DFT results

r2SCAN+rVV10 predicts that ramsdellite TiO2 in Pnma has a formation energy of -3.32 eV per atom. Experiment gives TiO2 (phase not stated) a formation enthalpy of -939.7 kJ/mol (298.15 K).

the study of adsorption in HSE06+D4 (starting from r2SCAN+rVV10's structures) gives the (11-20) facet of RbTaI₆ in R-3 an adsorption energy of CO by HSE06+D4 of -0.25 eV.

r2SCAN meta-GGA gives Tb₂Co₂In in Cmmm a shear modulus of 39 GPa and a Young's modulus of 100 GPa.

r2SCAN meta-GGA predicts that the (011) surface of ScFeAl in Amm2 has a surface energy of 1.69 J/m².

r2SCAN meta-GGA gives a neutral missing indium atom (VIn) in AgCuIn₂Sn₂S₈ in Imm2 a change of the net moment by a vacancy of 1 μB.

the study of doping limits (r2SCAN, against HSE06's band edges) predicts that chalcopyrite cadmium germanium phosphide in I-42d has a n-type doping limit below the conduction-band bottom of 0.011 eV and a p-type doping limit above the valence-band top of -0.07 eV.

r2SCAN meta-GGA predicts that Fe₅Pt₄ in I4/mmm has a density of 14.18 g/cm³, an energy above competing phases of 61 meV/atom, a cohesive energy of 5.37 eV/atom and a states at Fermi level of 0.59 per eV per atom.

r2SCAN meta-GGA gives Gd₃AlO in P4/mbm a shear modulus of 38 GPa and a Young's modulus of 98 GPa.

DFT-LDA predicts that potarite (PdHg) in P4/mmm has a bulk modulus of 167 GPa.

r2SCAN meta-GGA predicts that the (10-2) facet of Sc₅O₇ in C2/m has a surface energy of 1.15 J/m².

r2SCAN+rVV10 gives the (10-12) facet of LaAl₂Ge₂ in P-3m1 a work function of 4.06 eV.

r2SCAN meta-GGA predicts that the (100) facet of Y₅Si₄ in Cmce has a work function of 4.53 eV.

r2SCAN meta-GGA gives Hf₂Ta₃Ge₄ in P2₁/c a magnetic moment of 0.00 μB per atom.

HSEsol gives MgSc₁₆Ge₇Se₃₂ in P-43m a calculated band gap of 1.10 eV.

optB86b-vdW gives BiAl15As16S48 in Cm a formation energy of -0.59 eV per atom.

r2SCAN meta-GGA predicts that La₈Zn₇C₈Sb in Cm has a magnetic moment of 0.00 μB per atom.

r2SCAN+rVV10 predicts that ZrVO4 in P2/c (remark: the magnetic order is undecided) has a magnetic moment of 0.17 μB per atom.

r2SCAN+U+rVV10 predicts that NiGeTeO₆ in P-31c has an elongation of the equilibrium shape of 1, a flatness of the equilibrium shape of 1.6, a mean surface energy of the equilibrium shape of 1.38 J/m² and a formation energy of a 5 nm particle of -1.321 eV per atom.

r2SCAN meta-GGA predicts that LaCoN₃ in P2₁/m has a density of 6.06 g/cm³, an energy above competing phases of 234 meV/atom, a cohesive energy of 5.01 eV/atom and a states at Fermi level of 0.39 per eV per atom.

r2SCAN meta-GGA gives the (111) facet of Sr₂NbO₄ in Cmce a surface energy of 0.87 J/m².

r2SCAN+D4 predicts that Ge₂Te in Cmcm has a volume of 28.0 Å³ per atom.

r2SCAN meta-GGA gives Ca₇W₄O₁₉ in C2/m a density of 6.04 g/cm³, an energy above competing phases of 75 meV/atom and a cohesive energy of 6.24 eV/atom.

r2SCAN+U gives Mg₂VO₄ in I4₁/amd a density of 3.76 g/cm³ and an energy above competing phases of 43 meV/atom. Measurements on Mg2VO4 (spinel, Fd-3m) find a density of 3.66 g/cm³ (X-ray density).

r2SCAN+rVV10 gives the (11-20) facet of ordered CdTe₀.₈S₀.₂ in R3m an ionization energy of 5.61 eV.

HSE06 hybrid DFT predicts that MgAl₂GeN₄ in Pmn2₁ has a formation energy of -1.06 eV per atom.

r2SCAN meta-GGA gives Fe3Al2 in Fdd2 a density of 5.81 g/cm³, an energy above competing phases of 82 meV/atom, a cohesive energy of 4.39 eV/atom and a states at Fermi level of 0.48 per eV per atom.

r2SCAN meta-GGA predicts that Co₄Ni₁₅Ge in P4/mmm has a volume of 10.7 Å³ per atom.

r2SCAN meta-GGA gives TaPd6Pt in I4/mmm a formation energy of -0.37 eV per atom.

r2SCAN+U predicts that Ni2Ge3O8 in C2/m has a calculated least direct gap of 3.07 eV.

r2SCAN meta-GGA predicts that HfVTc in Imma has a magnetic moment of 0.00 μB per atom.

r2SCAN meta-GGA predicts that CuPSe in Pnma has a density of 4.97 g/cm³, an energy above competing phases of 6 meV/atom, a cohesive energy of 3.45 eV/atom and a states at Fermi level of 0.18 per eV per atom.

r2SCAN meta-GGA gives CaB₂C₆ in Cmmm a shear modulus of 84 GPa and a Young's modulus of 210 GPa.